## Mg$_2$ZnAs$_2$ in #156, Na$_{\mathrm{Mg}}$ defect
the study of a defect (r2SCAN, against HSE06's band edges) results
defect's formation energy in mid-gap, under the growth that favours it: -0.17 eV

## TeS2 in R-3m, interstitial Ni
the study of a defect (r2SCAN+rVV10, against HSE06's band edges) results
defect's formation energy in mid-gap, under the growth that favours it: 0.18 eV
interstitial's formation energy in mid-gap, from its element: -1.20 eV

## α-strontium aluminate, Mg$_{\mathrm{i}}$ defect
the study of a defect (r2SCAN, against HSE06's band edges) results
defect's formation energy in mid-gap, under the growth that favours it: -1.27 eV
interstitial's formation energy in mid-gap, from its element: -1.64 eV

## gallium nitride (GaN), Ti$_{\mathrm{Ga}}$ defect
the study of a defect (r2SCAN, against HSE06's band edges, with one trapped carrier's self-interaction removed) results
defect's formation energy in mid-gap, under the growth that favours it: 0.47 eV

## Ca$_4$Ta$_6$O$_{19}$ in #197, N$_{\mathrm{i}}$ defect
the study of a defect (r2SCAN, against HSE06's band edges) results
defect's formation energy in mid-gap, under the growth that favours it: 2.80 eV
interstitial's formation energy in mid-gap, from its element: 1.77 eV

## cubic ruthenium tetroxide, S$_{\mathrm{Ru}}$ defect
the study of a defect (r2SCAN+rVV10, against HSE06's band edges) results
defect's formation energy in mid-gap, under the growth that favours it: 1.43 eV

## Ag$_2$HgSiTe$_2$Se$_2$ in #5, O$_{\mathrm{i}}$ defect
the study of a defect (r2SCAN+rVV10, against HSE06's band edges) results
defect's formation energy in mid-gap, under the growth that favours it: 1.91 eV
interstitial's formation energy in mid-gap, from its element: -2.16 eV

## Cu$_2$CdGeTe$_3$Se in #8, Ru$_{\mathrm{Cu}}$ defect
the study of a defect (r2SCAN+rVV10, against HSE06's band edges) results
defect's formation energy in mid-gap, under the growth that favours it: 2.74 eV